Computed values

With r2SCAN+U, we obtain for Li<sub>5</sub>Mn<sub>4</sub>O<sub>10</sub> (space group C2, No. 5) (remark: the magnetic order is undecided) a magnetization M of 0.1 Bohr magnetons per atom.

With r²SCAN, we obtain for B<sub>12</sub>CoV<sub>5</sub> (space group P6/mmm, No. 191) a magnetization M of 0.0 Bohr magnetons per atom.

With r²SCAN, we obtain for Ba<sub>5</sub>H<sub>2</sub>O<sub>10</sub> (space group C2, No. 5) a magnetization M of 0.0 Bohr magnetons per atom.

With r²SCAN, we obtain for RaCdTl (space group P63/mmc) a magnetization M of 0.0 Bohr magnetons per atom.

With r²SCAN, we obtain for LiRuO3 (space group R3c) a magnetization M of 0.0 Bohr magnetons per atom.

Calculations on Cs<sub>3</sub>O<sub>5</sub>Re (space group Cmcm, No. 63) with r2SCAN+rVV10 yield a magnetization M of 0.0 Bohr magnetons per atom.

With r²SCAN, we obtain for LuSbO4 (space group I41md) a magnetization M of 0.0 Bohr magnetons per atom.

Calculations on Zr6SiSb2 (space group P-62m) with PBE yield a magnetization M of 0.0 Bohr magnetons per atom.